Calculated properties

formula  space group  method  remark  compression modulus [GPa]
SrBa3S4  R-3m  DFT-PBEsol  -  48
trigonal Pd4Se3S5  No. 156  BEEF-vdW  -  41
RhAl3  P63/mmc  PET-OMat-S (machine-learned potential)  -  131
tetragonal Zr3AgZn2  No. 123  DFT-r2SCAN  doubtful: it relaxed to a cell whose proportions differ from the given one's by over 8%  113
tetragonal Zr4SeS3  No. 107  DFT-HSE06  -  109
Pb5HgTe6  C2/m  GFN1-xTB (tight binding)  -  89
tetragonal Mg2GeSiP4  No. 82  DFT-PBEsol  -  72
tetragonal SrRhGe3  No. 107  DFT-HSE06  -  89
hexagonal TaNiP  No. 194  DFT-PBEsol  -  243
B2 MgSc  Pm-3m  DFT-PBEsol  -  52
trigonal B6Sb5P  No. 157  DFT-PBEsol  -  115
orthorhombic Mo2SnPb3  No. 42  DFT-PBEsol  -  113